Calculated properties

crystal  case  method  remark  result
the gas-phase dissociative ionization e⁻ + MoO2Cl2(py) → MoOCl2(py)⁺ + O + 2 e⁻  py: pyridine  r2SCAN-D4//ωB97X-D3(BJ)  not checked against measurements  thermodynamic threshold energy at 0 K 12.69 eV
low-density amorphous InGaZnO$_{4}$ (4.75 g/cm³)  O atom (bonded to 1 In, 1 Ga and 1 Zn; 3.30 Å from the defect) at interstitial H (charge -1; as H on metal; nearest metals In at 1.8 Å, Ga at 2.7 Å, Zn at 2.8 Å, Ga at 3.1 Å and In at 3.3 Å)  LAK on r2SCAN geometries  such values missed their lab check; a learned potential made the glass; usually not the lowest form at this charge  ¹⁷O C_Q 4.87 MHz
α-cristobalite SiO$_{2}$(101) surface with a coverage of 4.9 F/nm²  etch step (*O)SiF3 + HF(g) → *OH + SiF4(g) (HF breaking the last Si-O back bond; once the site has reacted with 2 HF), cell area 1.63 nm²  transition-state theory on HSE06-D3(BJ)//r2SCAN+rVV10 with a CCSD(T) cluster correction  r2SCAN+rVV10 missed its lab check on barriers  log10 of the reaction rate per free site in s⁻¹ from the gas phase at 1 Torr and 25 °C -16.2; log10 of the reaction rate per free site in s⁻¹ from the gas phase at 1 Torr and 250 °C -8.3; log10 of the reaction rate per free site in s⁻¹ from the gas phase at 1 Torr and 600 °C -4.1; log10(k/s⁻¹) for barrier crossing from the adsorbed state at 25 °C -11.0; log10(k/s⁻¹) for barrier crossing from the adsorbed state at 250 °C -1.2; log10(k/s⁻¹) for barrier crossing from the adsorbed state at 600 °C 4.0
amorphous In-Ga-Zn oxide (In:Ga:Zn = 2:2:1)  Zn atom (bonded to 4 O at 1.87 to 2.35 Å), defect-free, quenched sample 2  r2SCAN with semicore states  such values missed their lab check; a learned potential made the glass; the sign means little, as η is near 1  ⁶⁷Zn NQCC (C_Q) 34.2 MHz
TiSi$_{2}$(001) (Strukturbericht C54, clean surface)  surface Ti atom (bonded to H and 8 Si, and to C and Ga of the adsorbate; 0.1 Å above the adsorbate-free surface's top heavy atom) beside intact adsorbed GaEt3, at a coverage of 0.64/nm²  RPBE ΔSCF on r2SCAN+rVV10 geometries  its lab check passed, but had no case like this; the thin slab distorts; the surface is metastable, as it has a lower form; its calibration, in a metal, may not carry over; at best metastable, as a reacted form is lower  Ti 2p3/2 BE (vs. E$_{F}$, one-point calibration to experiment) 454.06 eV
a 4-atom Pd cluster on bare TiN(111), ending in Ti  lowest form found, unreacted with the surface  r2SCAN+rVV10  this method missed its lab check; a larger cell may hold a lower, longer shape; the slab's magnetism may be an artefact; this method wrongly makes the bulk metal magnetic  E$_{form}$ per atom (vs. bulk metal) -0.72 eV
gallium mononitride  complex formed by an In-for-Ga substitution and a N vacancy (In$_{Ga}$–V$_{N}$), μ$_{tot}$(q = +3) = 0 μB, μ$_{tot}$(q = +2) = 1 μB  r²SCAN  one charge would lose its carrier to a band; from an extrapolated curve; such values missed their lab check  reorganisation energy λ for q = +3, starting at the q = +2 equilibrium geometry 0.60 eV; Huang–Rhys factor S for relaxation in charge state +3 from the geometry of charge state +2 33
bare Cu(111)  Zr atom (bonded to 4 Br, and to 3 Cu of the surface) of intact adsorbed ZrBr4, coverage 1.14 per nm²  RPBE ΔSCF on r2SCAN+rVV10 geometries  its lab check passed, but had no case like this; its calibration, in a metal, may not carry over; less sure for a transition metal in a compound  Zr 3d5/2 BE (vs. E$_{F}$, one-point calibration to experiment) 180.29 eV